spinel zinc rhodate was studied in r2SCAN, where its density ρ equals 7.20 g/cm3, its decomposition energy (negative if stable) equals -37 meV/atom and its cohesive energy equals 4.53 eV atom⁻¹.